Q: What does CCSD(T)//ωB97X-D3(BJ) give for the gas-phase dissociative ionization e⁻ + MgCl(NHMe) → Mg(NHMe)⁺ + Cl + 2 e⁻ (remark: not checked against measurements)?
A: The thermochemical reaction threshold ΔE(0 K) is 11.85 eV.